First-principles data

[ωB97M-V//ωB97X-D3(BJ)] the gas-phase dissociative ionization e⁻ + Co(NH2)(cod) → Co(NH2) + cod⁺ + 2 e⁻, cod: 1,5-cyclooctadiene (remark: not checked against measurements; spin-contaminated): thermochemical reaction threshold ΔE(0 K) = 10.38 eV
[r2SCAN + one-dimensional multiphonon theory with HSE06 coupling] diamond cubic silicon, nickel at an interstitial site adjacent to a substitutional gallium dopant, spin-polarized, total moment 1 μB at charge state 0 and 0 μB at charge state -1 (remark: from an extrapolated curve; other routes probably dominate; such values missed their lab check badly, and real capture can be far faster): hole capture cross-section σp at 300 K via direct multiphonon emission, defect charge q = -1 before capture = 1.7e-17 cm²
[ωB97M-V/SMD//B3LYP-D4] aqueous-phase reaction of Si(OH)3-OH with F⁻ that breaks the Si–O bond, plus 6 explicit H2O, etchant conc. 1 M, proceeding associatively (remark: this method missed its lab check; the change with temperature is unreliable): ΔG‡(80 °C, largest rise from reactants or any earlier minimum) = 75.7 kJ/mol, decadic logarithm of the Eyring–Polanyi rate per bond in s⁻¹ at 80 °C with etchant at 1 mol dm⁻³ = 1.7
[HSE06] 4H-silicon carbide [P6_3mc, No. 186], phosphorus-on-carbon substitution adjacent to a fluorine-on-carbon substitution, 4H polytype, charge +1, spin 1/2, on the quasi-cubic site of C and the quasi-cubic site of C, about C1 symmetry, nucleus: Si with 2 C at 1.86 to 1.89 Å, 1 P at 2.24 Å and 1 Si at 2.48 Å, 3.19 Å from the atom with the most spin (remark: rough, as it's sensitive to the k-mesh; the isotropic part lacks core polarization): smallest-magnitude principal value of the ²⁹Si hyperfine tensor = 0.81 MHz, ²⁹Si A-tensor principal component of second-largest magnitude = 5.77 MHz, largest-magnitude principal value of the ²⁹Si hyperfine tensor = -16.0 MHz